Computed values

| formula | symmetry | system | functional | remark | result |
|---|---|---|---|---|---|
| InP | - | H<sub>i</sub>–B<sub>In</sub> pair, in its lowest form at each charge | r²SCAN | - | ΔV<sub>rel</sub> (q = -1, E<sub>F</sub> = E<sub>V</sub>) -25.2 Å3; charge-state -1 relaxation volume, Fermi level pinned to the conduction band edge -38.9 Å3; change in formation energy per unit tensile biaxial strain in the (001) plane for charge state -1 with the Fermi level at the valence band maximum 98 meV/%; strain derivative of the defect formation energy for uniaxial stress along [110] (tensile strain positive), charge state -1, E<sub>F</sub> at the VBM, minimum over defect orientations 14 meV/%; upper limit over orientations of the formation energy vs. tensile strain slope, uniaxial stress along [110], charge -1, Fermi energy at the valence band edge 83 meV/% |
| Σ85 (13 1 0)[001] symmetric tilt grain boundary in bcc W | - | - | RPBE | not checked against measurements | work of separation, W<sub>sep</sub> 6.05 J/m^2 |
| adsorbate-free Rh(111) | - | I atom (bonded to 3 Rh of the surface; one of 2 alike) of reacted SiH2I2 (split into SiH (on Rh), H (on Rh) and 2 × I (on Rh)), coverage 1.01 per nm² | RPBE ΔSCF on r2SCAN+rVV10 geometries | its lab check passed, but had no case like this; other products may be lower | I 3d5/2 BE (vs. E<sub>F</sub>, one-point calibration to experiment) 619.78 eV |
| bare (010) surface of NiSi (space group Pnma, b < a and b < c) | - | Pt atom (in C8H13Pt; bonded to 7 C, and to Si of the surface) of reacted Pt(MeCp)Me3 (split into C8H13Pt (on Si) and CH3 (on Si)), coverage 0.89 per nm² | r2SCAN ΔSCF on r2SCAN+rVV10 geometries | not checked against measurements; the thin slab distorts; the surface is metastable, as it has a lower form; other products may be lower; less sure for a transition metal in a compound | core-level Pt 4f7/2 binding-energy shift (relative to Pt bonded to 8 C in gaseous Pt(MeCp)Me3, after adding the adsorbate-free surface's work function) -0.95 eV; initial-state part of the Pt 4f7/2 shift (relative to Pt bonded to 8 C in gaseous Pt(MeCp)Me3, after adding the adsorbate-free surface's work function) 1.28 eV; final-state (screening) part of the Pt 4f7/2 shift (relative to Pt bonded to 8 C in gaseous Pt(MeCp)Me3, after adding the adsorbate-free surface's work function) -2.23 eV |
| clean ruthenium (0001) surface | - | reaction Ru(EtCp)2 → C14H17Ru* + H* (by C-H scission; Ru(EtCp)2 = bis(ethylcyclopentadienyl)ruthenium) at a full inhibitor layer of 1-hexyne (bound by BuCCH → C6H9* + ½ H2; 6.3 per nm²), 1.57 nm² cell, gas at 10 Pa | transition-state theory on optB88-vdW//r2SCAN+rVV10 | not checked against measurements; a surface atom is drawn up, over an unknown barrier; from a constrained structure, not a true saddle; the final products' energy is unknown; with estimated vibrations | log₁₀ of the net reaction rate per surface site (s⁻¹) at 150 °C, side reactions ignored -53.5; log₁₀ of the net reaction rate per surface site (s⁻¹) at 250 °C, side reactions ignored -43.6; log₁₀ of the net reaction rate per surface site (s⁻¹) at 350 °C, side reactions ignored -36.8 |
| tetragonal (P42/nmc) ZrO2 | - | clamped to the polar phase's (111) plane at -1% biaxial strain, in its own lowest orientation | PBEsol | not checked against measurements | average high-frequency dielectric constant ε<sub>∞</sub> 5.58 |
| amorphous mixed oxide of indium, gallium and zinc in the atomic proportions 1:4:1 | - | Ga atom (bonded to 5 O; 3.86 Å from the defect) at interstitial H (charge -1; as a hydroxyl; nearest metals Ga at 2.4 Å, Ga at 2.4 Å, Ga at 2.5 Å, In at 2.7 Å and In at 2.9 Å) | LAK on r2SCAN geometries | such values missed their lab check; a learned potential made the glass; metals trap two of the electrons, and in HSE06 such forms are almost never as stable as charge +1; includes a lasting rearrangement of the glass | gallium-71 quadrupolar coupling C_Q 9.8 MHz |
| amorphous Ga2O3 | - | O atom (bonded to 3 Ga; 3.14 Å from the defect) at an O vacancy holding one H (charge -1; as H on metal; the missing O was bonded to 3 Ga; nearest metals Ga at 1.7 Å, Ga at 1.9 Å, Ga at 2.3 Å, Ga at 3.4 Å and Ga at 3.6 Å) | r²SCAN | not checked against measurements; a learned potential made the glass; metals trap two of the electrons, and in HSE06 such forms are almost never as stable as charge +1; without the cell's charged background, about 0.2 eV higher per unit of positive charge; with the core hole its sign may differ | initial-state contribution to the O 1s binding energy shift from the average over O atoms in the defect-free film 0.40 eV; initial-state contribution to the O 1s binding energy shift, referenced to the same atom with no defect present -0.20 eV |
| the gas-phase reaction YCp2Br → YCp2 + Br | - | - | a collision-limit estimate on ωB97M-V//PBE0-D3(BJ) | not checked against measurements | log10 of the upper limit to the high-pressure-limit rate constant (s⁻¹) at 200 °C -34.6; log10 of the upper limit to the high-pressure-limit rate constant (s⁻¹) at 300 °C -25.4; log10 of the upper limit to the high-pressure-limit rate constant (s⁻¹) at 400 °C -19.0 |
| non-crystalline SiO<sub>2</sub> with 4.1 surface OH groups per square nanometer | - | reaction O-H* + AlCl3 → O-AlCl2* + HCl at a full inhibitor layer of (dimethylamino)trimethylsilane (bound by SiMe3(NMe2) + H* → SiC3H9* + C2H7N; 2.8 per nm²), less one molecule per cell,, 1.45 nm² cell | r2SCAN+rVV10 | not checked against measurements; one patch of a glass that a learned potential made; the slab has a lower form | saddle-point energy relative to the isolated reactants -0.87 eV; activation energy from the adsorbed state 0.63 eV; increase in TS energy caused by the inhibitor, relative to the uninhibited surface, each at its best site 0.33 eV; final-state energy with products adsorbed, relative to reactants at infinite separation -1.35 eV; ΔE, separated reactants → separated products -0.97 eV |
| interstitial H in a-InGaZnO<sub>4</sub> at a reduced density of 5.24 g/cm³ | - | 168-atom sample no. 3 | r²SCAN | a learned potential made the glass; not checked against measurements; the RPA puts such levels lower in energy | E<sub>CBM</sub> − ε(+1/-1) for the lowest-energy site at each q (hydride only at q = -1) -0.83 eV; thermodynamic (+1/-1) level measured downwards from the conduction band minimum, with the site optimized separately for each charge state -0.43 eV |
| clean RuAl(110) | - | C atom (bonded to 3 C, and to Ru of the surface) of intact adsorbed Ru(EtCp)2, coverage 1.00 per nm² | PBEsol ΔSCF on r2SCAN+rVV10 geometries | not checked against measurements; partly dissociated, with a bond stretched by over 18%; at best metastable, as a reacted form is lower | core-level C 1s binding-energy shift (relative to C bonded to 3 C and Ru in gaseous Ru(EtCp)2, after adding the adsorbate-free surface's work function) -0.81 eV |
| diamond cubic Si | Fd-3m | B on Si's site next to interstitial Cu, charge 0, C3v symmetry, local vibrational mode: the only one found about its light atoms | r²SCAN | further local modes may be missing | harmonic vibrational frequency shift on substituting ¹⁰B for the defect's ¹¹B 30.1 cm⁻¹; change in harmonic wavenumber when one silicon-28 atom 2.06 Å from the defect's boron is replaced by silicon-30 -2.1 cm⁻¹ |
| Al segregated at the fcc Cu Σ5 (210)[001] symmetric tilt GB | - | substituting for Cu, 1.17 solute atoms per nm² | r²SCAN | - | minimum Al-Cu distance 2.63 angstrom; net atomic charge of the Al solute from Bader analysis 1.43 e; increase in normal expansion over the pure, solute-free grain boundary 0.04 angstrom |
| gas-phase ion-pair formation e⁻ + Mo(NtBu)H → Mo(NtBu)⁺ + H⁻ + e⁻ | - | - | r2SCAN-D4//ωB97X-D3(BJ) | not checked against measurements | thermodynamic threshold energy at 0 K 8.21 eV |
| cubic Mo<sub>3</sub>Al | Pm-3n | point defect Ru<sub>Mo</sub> | RPBE | not checked against measurements | E<sub>f</sub> − E<sub>f</sub>,min for Ru sites, Mo-rich limit bounded by zero native defect formation energy 0.30 eV; E<sub>f</sub> − E<sub>f</sub>,min for Ru sites, Al-rich limit bounded by zero native defect formation energy 0.00 eV; formation energy relative to the most stable Ru site, at the midpoint of the chemical potential range 0.00 eV |